First-principles data

compound	system	theory	remark	shortest Nb-O distance from the solute [Å]	shortest Nb-Ru distance from the solute [Å]	Bader charge of the Nb solute [e]	Voronoi volume of the Nb solute [Å³]
Nb at the coincidence interface of Ru(0001) with O-terminated α-quartz SiO2(0001)	most stable site, one solute atom per 0.82 nm², matched at 13:4 surface cells, rotated by 13.9°, SiO2 strained by -0.9% and -0.9%	r²SCAN	an idealized interface, with no sites tried inside the SiO2	2.11	2.65	1.80	13.5